Simulation summary

Q: What does r2SCAN+SOC give for the point defect V$_{Pt}^{0}$ (site 1 of 3) in tetragonal Ba$_2$Pt$_4$Ga$_3$Sn (space group P$\bar{4}$m2) (simulation box of 30 atoms)?
A: The density of states within about 0.4 eV of the Fermi energy is 0.477 states/eV per atom.